Simulation summary

a-HfO2/a-In3GaZn2O8 stack, Zn atom (bonded to 3 O at 1.86 to 1.92 Å; 1.3 Å from the defect's centre; 1.5 Å into the amorphous In3GaZn2O8 from the interface) at an O vacancy with added 2 H (charge +4; 0.3 Å into the amorphous In3GaZn2O8 from the interface) in a stack / r²SCAN ΔSCF on HSE06 geometries (remark: atoms' shifts narrowly missed their lab check; one small model of the interface; includes a wider rearrangement of the stack; the passivant doesn't stay bonded at the defect) / zinc 2p binding energy minus its average over the interior of the amorphous In3GaZn2O8 lacking the defect 1.56 eV
amorphous In-Ga-Zn-O (In:Ga:Zn = 4:1:1), Zn atom (neighbours O at 1.91, 2.02, 2.09, 2.10 and 2.37 Å; nearest metal In at 2.99 Å), defect-free, quenched sample 5 / r²SCAN ΔSCF (remark: not checked against measurements; a learned potential made the glass) / core-electron binding energy shift ΔCEBE of Zn 2p from the Zn mean in the defect-free film -0.20 eV